Computed values

gaseous Ge(MeCp)2, name: bis(methylcyclopentadienyl)germanium
functional: ωB97X-D3(BJ)
Ge Hirshfeld charge: 0.30 e
Hirshfeld charge on each methylcyclopentadienyl ligand: -0.15 e